| crystal | functional | shortest distance across [Å] | interface dipole [eV] |
|---|---|---|---|
| Fm-3m CoSi2(111) on R-3m MgAl2Se4(0001), fit 2 | r²SCAN+rVV10 | 3.56 | 0.390 |
| Ag(100)/ZnSb2O6(100) stack | r²SCAN+rVV10 | 2.22 | -2.21 |
| TiSi(110)/Cu3TaS4(100) stack | r²SCAN+rVV10 | 2.25 | -0.0896 |
| cubic ZrO2(110)/Si(100) stack | r²SCAN+rVV10 | 1.69 | -2.04 |
| WN(10-10)/Mg3P2(110) stack | r²SCAN+rVV10 | 2.10 | 1.04 |
| Cu(100)/InBO3(10-14) stack | r²SCAN+rVV10 | 2.08 | -0.485 |
| KAuO2(010)/ZnGa2O4(100) stack | r²SCAN+rVV10 | 2.00 | -3.42 |
| Au(100)/SiB3(100) stack, lattice match 4 | r²SCAN+rVV10 | 2.17 | 0.116 |
| Mo(111)/SrMoO4(001) stack | r²SCAN+rVV10 | 1.90 | 0.400 |
| Pt(111)/CsAu(110) stack | r²SCAN+rVV10 | 2.72 | 3.17 |
| Zr(0001)/BaMg2As2(0001) stack | r²SCAN+rVV10 | 2.88 | 1.61 |
| NdTe(100)/NaTmS2(10-14) stack | r²SCAN+rVV10 | 3.01 | 0.330 |